Calculations on Ge5STe4 (I4/mmm) (at 1 GPa) with PBE yield a unit-cell parameter a of 4.164 angstrom, a c of 29.33 angstrom, a density of 5.915 g cm⁻³, a mean NN distance of 2.840 angstrom, a shortest center-to-vertex distance in the S coordination polyhedron of 2.659 angstrom and a longest S–neighbour distance in the first coordination sphere of 2.944 angstrom.
With MACE-MPA-0 (machine-learned potential), we obtain for ordered CdSn0.5Ge0.5O3 (R3, no. 146) a heat of formation of -1.58 eV/atom.
Calculations on ordered ZrS0.4Se1.6 (P-3m1, no. 164) with PBE+D3(BJ) (remark: doubtful) yield an average volume per atom of 23.7 Å³ per atom.
Calculations on Ti2SnO6 (C2, no. 5) (ε_biax = +2% in the (001) plane, all other strains zero) with PBE0 yield a computed bandgap of 6.06 eV.
Calculations on PbMgSSe (P3m1) with PBE yield an electron effective mass m* of 0.30 m0.
Calculations on ordered Ta0.5Nb0.5Al3 (P4/mmm, no. 123) with PBE yield a mean density of states in a window of roughly ±0.2 eV centred on EF of 0.130 states/eV per atom.
With SevenNet-0+D3(BJ) (machine-learned potential), we obtain for MgSnN2 (R3m) (+1% uniaxial strain along [0001]) a strain energy per atom of 0.901 meV atom⁻¹ and a uniaxial stress (tension positive) of 2.042 GPa.
Calculations on Cr3Nb3Si2 (R32, no. 155) with MACE-MPA-0 (machine-learned potential) yield a Hill shear modulus of 99.01 GPa, a VRH Young's modulus of 256.5 GPa, a stiffness matrix element C11 of 334.1 GPa, a stiffness matrix element C12 of 148.4 GPa, a stiffness matrix element C13 of 149.8 GPa and a stiffness matrix element C33 of 318.1 GPa.